DFT results

We ran HSE06 on a (101)-oriented tetragonal Au1 La1 O1 surface in P4/nmm (slab thickness = 3.5 Å) and found that its electron affinity (EA) is 2.2 eV.
We ran r2SCAN on Rh3Co7 in Amm2 and found that its heat of formation is 0.0 eV/atom.
When an atomically thin sheet of trigonal Ge1 In1 Te3 in P-31m (4-layer-thick film) is calculated with r2SCAN, the electron affinity (EA) is 4.6 eV.
We ran HSE06 on tetragonal ditantalum silicide (Ta2Si) in I4/mcm and found that its N(E) within ~0.2 eV of EF is 0.382 states/eV per atom.
We ran r2SCAN on P on the S site (P_S) (site 1 of 3) in orthorhombic Hf1 S3 Se1 Sn1 in Imm2 (1-in-12 replacement) and found that its a is 7.279 angstrom, its b-axis lattice constant is 7.445 angstrom, its c is 10.92 angstrom, its average distance from the dopant site to its 3 nearest neighbors is 2.626 angstrom and its relative variation of the volume per atom is 0.564 %.
We ran PBE0-1/3 on BaRh2F12 in P-1 and found that its calculated HOMO-LUMO gap is 3.819 eV and its maximum atom-resolved spin moment is 1.188 μ_B.
When a neutral Pd self-interstitial (Pd_i) in tetragonal Hf1 Pd5 Zn1 in P4/mmm (28-atom simulation cell) is calculated with PBEsol, the N(E) within ~0.4 eV of EF is 0.568 states/eV per atom.
When triclinic Mg2 Pb6 S1 Se2 Te5 in P1 is calculated with MACE-MPA-0 (machine-learned potential), the bulk modulus B is 27 GPa.